formula & system & method & remark & result \\
\hline
pre-reaction complex of the gas-phase reaction MoCl$_5$ + SiH$_3$OH → Mo(OSiH$_3$)Cl$_4$ + HCl & doublet; second reactant: a molecular model of a lone silanol, in its smallest model; surface modeled: silica & r2SCAN-D4//ωB97X-D3(BJ) & not checked against measurements & H(298 K) − ΣH(free reactants, 298 K) -52.8 kJ/mol \\
bare α-Al2O3(1-102) & ordered monolayer of the phosphonic acid C8H19O3P (R-PO(OH)2 → RPO3H* + H*, R = octyl, H* on a surface anion) & BEEF-vdW on rev-vdW-DF2 geometries & this kind of calculation missed its lab check; at one density or more, protons moved, so the layer isn't quite the equation's product & packing density with the lower energy per molecule (2.74 vs. 4.11) 2.74 molecules/nm² \\